DFT results

formula, space group, case, functional, remark, result, measured
ordered BaAgAs0.5Sb0.5, "P-6m2, no. 187", "(11-20) surface plane, d_slab = 4.7 Å", PET-MAD-S 1.6+D3(BJ) (machine-learned potential), -, surface energy per unit area 0.85 J m-2, -
B2Ba2MgS6, "C2/m, no. 12", "(100) surface plane, d_slab = 14.9 Å", r²SCAN, -, E_vac − E_CBM 2.43 eV, -
Sb2TeY3, "P-3m1, no. 164", "(10-10) surface plane, d_slab = 11.2 Å", r²SCAN, -, surface energy per unit area 1.43 J m-2, -
TiZnGa, -, "(11-20) film, about 8 Å thick, with Al for the outermost Ga", GGA-PBEsol, -, E_vac − E_F 4.58 eV, -
ordered Sn0.2Ge0.8, "I41/a, no. 88", -, SevenNet-l3i5 (machine-learned potential), -, isotropic shear modulus μ (Hill approximation) 20.17 GPa; E_VRH 53.93 GPa; elastic stiffness coefficient c11 81.06 GPa; elastic stiffness coefficient c12 41.02 GPa; elastic stiffness coefficient c13 42.80 GPa; elastic stiffness coefficient c33 80.15 GPa, -
SrCaIr2In8, Pmm2, -, r²SCAN, -, formation enthalpy -0.47 eV/atom, -
NiAu6Cu5, Immm, "(001) surface, 6.0 Å film", r²SCAN, -, E_vac − E_F 4.94 eV, -
CaAu5Ga2, Immm, -, HSE, -, D(E) averaged from about 0.4 eV below to about 0.4 eV above E_F 0.329 states/eV per atom, -
S10Sn3V2, "C2/m, no. 12", "isolated sheet, 2L", r2SCAN+D3(BJ), -, cleaving energy 0.35 J m-2, -
Ge4SeSn2Te5, "Pm, no. 6", "neutral Te vacancy (site 5 of 5), 48-atom simulation cell, with respect to the elemental phases", PET-OMAD-S (machine-learned potential), -, formation energy E_f 1.54 eV, -
AgFe2Pd8, "C2/m, no. 12", "(100) surface plane, d_slab = 6.6 Å", r²SCAN, -, D(E) averaged from about 0.2 eV below to about 0.2 eV above E_F 0.532 states/eV per atom; spin polarization near E_F -41.29 %, -
In2Rh2Sn, "P-3m1, no. 164", "(10-10) surface plane, d_slab = 7.7 Å", r²SCAN, -, surface energy per unit area 1.36 J m-2, -
ordered CuInSe1.25S0.75, "Imm2, no. 44", -, PET-MAD-S 1.6 (machine-learned potential), -, cell volume per atom 23.2 Å3/atom, -
InNbO4, "P2/c, no. 13", "(010) surface plane, d_slab = 5.8 Å", r2SCAN+SOC, -, surface energy per unit area 0.87 J m-2, -
AlAs2In2Sb, "I-4m2, no. 119", "(100) surface plane, d_slab = 8.6 Å", r²SCAN, -, valence band maximum below the vacuum level 4.89 eV, -
Cr2Nb2C3Si, P3m1, -, PET-OMat-S (machine-learned potential), -, elastic stiffness coefficient c44 137.1 GPa; ν_H 0.274, -
FeTa5, "P4/mmm, no. 123", "(101) surface plane, d_slab = 12.1 Å", AM05, -, E_vac − E_F 3.19 eV, -
hexagonal-diamond Ge, -, "substitutional Be, 6.25% Be doping", mBJ, -, reflectance at 589 nm 33.34 %; n(589 nm) 3.643; extinction coefficient k at 589 nm 0.551; n(193 nm) 0.961; extinction coefficient k at 193 nm 2.607, -
GeNa2O4Zn, "Pc, no. 7", "neutral interstitial O, 32-atom simulation cell, with respect to the elemental phases", HSE, doubtful: it includes the strain energy of another functional's geometry, formation energy E_f 1.69 eV, -
AuSnU, "P63/mmc, no. 194", "(11-20) surface plane, d_slab = 5.0 Å", r²SCAN, -, net spin moment 1.09 μB per atom, -
GeNi3Se4, "I-42m, no. 121", -, MACE-MPA-0 (machine-learned potential), -, bulk modulus 75 GPa, -
YHOSe, P21/m, "(010) surface, 17.8 Å film", r²SCAN, -, E_vac − E_CBM 2.24 eV, -
L12 PuPd3, Pm-3m, -, OFR2, -, theoretical VBM–CBM gap 0.00 eV, "band gap 0 eV (AuCu3 type, a metal, no gap)"
Ba3Bi2Na3P, "P-62m, no. 189", -, HISS, -, theoretical min. direct gap 1.195 eV; hole eff. mass (directional harmonic avg.) 0.260 m_e, -
Mo5NbP7Ta, "P3m1, no. 156", "neutral interstitial H atom, 42-atom simulation cell, with respect to the elemental phases", HSE, doubtful: it includes the strain energy of another functional's geometry, formation energy E_f -0.02 eV, -
tellurantimony (Sb2Te3), -, "Pd atom occupying a Sb lattice site, substitution level 1/14", r2SCAN+D3(BJ)-ATM+SOC, doubtful: it includes the strain energy of another functional's geometry, ΔE_sub 0.24 eV, -
laitakarite (Bi4Se3), -, "vanadium atom occupying a Bi lattice site (3-fold site), substitution level 1/16", LDA, "doubtful: the moment doesn't fit the electron count, so bands are partly filled on this k-mesh", total spin moment per cell 3.198 μ_B; maximum local spin moment 2.948 μ_B, -
CaPbO3, Pnma, "(100) surface, 8.9 Å film", LDA, -, E_vac − E_CBM 5.61 eV, -
hcp Ni, "P63/mmc, no. 194", "substitutional Au, substitution level 1/36", r2SCAN+rVV10, -, D(E) averaged from about 0.4 eV below to about 0.4 eV above E_F 1.367 states/eV per atom; spin polarization near E_F -77.44 %; maximum local spin moment 0.753 μ_B, -
FePt8, -, "(100)-oriented film, ~8 Å thick ({110} of the parent cubic lattice), outermost Pt replaced by Cu", HSE, -, theoretical VBM–CBM gap 0.00 eV, -
Zn2SiO4-V, Imma, "Ni substituting for Si, 1 in 4", r2SCAN+rVV10, -, total spin moment per cell 4 μ_B; maximum local spin moment 1.956 μ_B, -
Cl3FrTl2, "I4/mmm, no. 139", "(100) surface plane, d_slab = 4.7 Å", r²SCAN, -, surface energy per unit area 0.13 J m-2, -